DFT results

formula & symmetry & functional & remark & result \\
\hline
Ag2PbGeSe4 & I222, No. 23 & r2SCAN+rVV10 & - & volume 24.8 A^3/atom \\
WRu3 & Pmm2, No. 25 & r2SCAN & - & formation energy from the elements -0.01 eV/atom \\
KTlF3 & P-1, No. 2 & r2SCAN & - & non-SOC r2SCAN band gap 2.99 eV \\
Y3Pd3Al8 & C2/m, No. 12 & r2SCAN & - & elastic stiffness constant C44 70.4 GPa; elastic stiffness constant C55 38.0 GPa; elastic stiffness constant C66 57.8 GPa; elastic stiffness constant C15 -8.5 GPa; elastic stiffness constant C25 -20.7 GPa; elastic stiffness constant C35 19.7 GPa \\
CaLa2Zn2 & P4/mbm, No. 127 & r2SCAN & metallic, and in good metals electrons carry most of the heat & ratio of bulk modulus to shear modulus 2.42; longitudinal sound velocity 3.38 km s⁻¹; transverse wave speed c_T 1.75 km s⁻¹; average acoustic velocity 1.96 km s⁻¹; Debye temperature (Θ_D) 189 K; minimum phonon thermal conductivity 0.40 W/mK \\
GdCuSi & P63/mmc & r2SCAN & - & formation energy from the elements -0.68 eV/atom \\
Ca6AuN3Br2 & P-3m1, No. 164 & r2SCAN & - & ab-plane effective electron mass 0.20 m0 \\
K2Zr(BO3)2 & R-3m & r2SCAN & - & electron effective mass 1.20 m0 \\
ScZr3P4 & P2/c, No. 13 & r2SCAN & - & formation energy from the elements -1.57 eV/atom \\
Hf8Zn2C3N3 & P-3m1, No. 164 & r2SCAN & - & perceptual lightness L* 76; colour parameter a* 3; b* value 7; C* (CIELAB color) 7 \\
CaFeO2Br & C2/m, No. 12 & r2SCAN+U shifted to the HSE06 gap & - & E_onset (direct absorption, α = 1/μm) 3.74 eV; calculated absorption onset energy minus bandgap 0.04 eV; E_onset (direct absorption, α = 10/μm) 3.92 eV; linear absorption coefficient (direct transitions, 589 nm) 0.00 per μm; ideal solar cell efficiency η (thickness L = 0.5 μm, direct absorption) 0.4 % \\
SrPd4Al6 & P-6m2, No. 187 & r2SCAN & - & shear modulus 48.9 GPa; E-modulus 128 GPa; Poisson ratio (ν) 0.31; density 5.93 g/cc; bulk modulus 115 GPa; universal anisotropy 0.03 \\
ScMo2AlC2 & P63/mmc & r2SCAN & - & formation energy from the elements -0.43 eV/atom \\
HfSnTe3 & Pnma, No. 62 & r2SCAN+rVV10 shifted to the HSE06 gap & - & n_∞ 3.56; high-frequency relative permittivity 12.7; index of refraction n for 589 nm light 4.28; birefringence Δn at long wavelengths 0.362; birefringence at 589 nm 1.040; E_onset (direct absorption, α = 1/μm) 0.96 eV \\
NaBiB2O5 & C2 & r2SCAN & - & first-neighbor distance r(B–O) 1.37 Å; first-neighbor distance r(Bi–O) 2.20 Å; first-neighbor distance r(Na–O) 2.26 Å \\
PdTe2 (palladium ditelluride) & Cmc21, No. 36 & r2SCAN+rVV10 & - & average Bader volume of Pd 17.9 Å³; average Bader volume of Te 29.5 Å³ \\
CaCrTi(PO4)3 & R3c & r2SCAN+U & - & elastic stiffness constant C11 230 GPa; elastic stiffness constant C12 98.6 GPa; elastic stiffness constant C13 96.7 GPa; elastic stiffness constant C33 218 GPa; elastic stiffness constant C44 69.7 GPa; elastic stiffness constant C14 -6.8 GPa \\
Hf3P & P42/n, No. 86 & r2SCAN & - & first-neighbor distance r(Hf–P) 2.66 Å \\
Cs2LiFe3F12 & R-3m, No. 166 & r2SCAN+U & - & ΔE_hull 0.0 meV per atom; density 3.98 g/cc \\
C12H16Cu3N16O2 & C2/m, No. 12 & r2SCAN+rVV10 & - & elastic stiffness constant C46 1.7 GPa \\
ScIBr2 & C2/m & r2SCAN+rVV10 shifted to the HSE06 gap & - & n_∞ 2.07; high-frequency relative permittivity 4.29; index of refraction n for 589 nm light 2.17; birefringence Δn at long wavelengths 0.099; birefringence at 589 nm 0.132; Abbe value 14 \\
Ba2Cu7(AsO4)6 & P-1, No. 2 & r2SCAN+U & - & As 4p orbital occupancy per atom 1.2; As 4p-band center vs. VBM (occupied states) -4.87 eV; O 2p orbital occupancy per atom 5.1; O 2p-band center vs. VBM (occupied states) -2.70 eV \\
Ca2PdSi & Amm2, No. 38 & r2SCAN & - & Drude plasma energy ħΩ_p 3.74 eV; Fermi-surface rms average of v_F 4.99 ×10⁵ m/s; ρλ 19.4 ×10⁻¹⁶ Ω m²; smallest principal plasma frequency 1.90 eV; plasma frequency along the direction where it is highest 5.77 eV; electrical resistivity times electron mean free path (ρ·λ) for transport along the best axis 9.11 ×10⁻¹⁶ Ω m² \\
TaV3C2 & Imma & r2SCAN & - & Drude plasma energy ħΩ_p 3.83 eV; Fermi-surface rms average of v_F 3.22 ×10⁵ m/s; ρλ 11.3 ×10⁻¹⁶ Ω m²; smallest principal plasma frequency 3.61 eV; plasma frequency along the direction where it is highest 3.99 eV; electrical resistivity times electron mean free path (ρ·λ) for transport along the best axis 10.6 ×10⁻¹⁶ Ω m² \\
HfRh6Sb & P4/mmm & r2SCAN & - & average QTAIM charge of Hf 1.80 e; average QTAIM charge of Rh -0.42 e; average QTAIM charge of Sb 0.73 e \\
CsMg4Sb2As & P4/mmm, No. 123 & r2SCAN+rVV10 & - & ab-plane effective electron mass 0.39 m0; electron effective mass along [001] 0.25 m0 \\
SrTiGe2O7 & C2 & r2SCAN & - & average QTAIM charge of Sr 1.65 e; average QTAIM charge of Ti 2.41 e; average QTAIM charge of Ge 2.48 e; average QTAIM charge of O -1.29 e \\
Au3Zn2 & Fdd2, No. 43 & r2SCAN & - & Drude plasma energy ħΩ_p 6.31 eV; Fermi-surface rms average of v_F 10.7 ×10⁵ m/s; ρλ 13.8 ×10⁻¹⁶ Ω m²; smallest principal plasma frequency 6.01 eV; plasma frequency along the direction where it is highest 6.62 eV; electrical resistivity times electron mean free path (ρ·λ) for transport along the best axis 12.6 ×10⁻¹⁶ Ω m² \\
Zr4Os2N & Fd-3m, No. 227 & r2SCAN & - & free-carrier plasma energy without interband screening 1.61 eV; lowest plasmon frequency 15.42 eV; solar energy absorption of an opaque layer 42 %; luminous transmittance T_lum for a 10 nm thin film 17 %; absorptive part ε_2 of the interband dielectric function averaged from 800 to 2500 nm 42 \\
K3UGe2O8 & P-3m1 & r2SCAN+U & - & total magnetic moment per atom 0.00 Bohr magnetons per atom \\
La3YIr2 & C2/m, No. 12 & r2SCAN & - & worst-axis ρ_0λ 38.8 ×10⁻¹⁶ Ω m²; current spin polarisation P -2 % \\
CaRh2Ga2B & P4/mmm, No. 123 & r2SCAN & - & average QTAIM charge of Ca 1.41 e; average QTAIM charge of Rh -0.64 e; average QTAIM charge of Ga -0.01 e; average QTAIM charge of B -0.11 e \\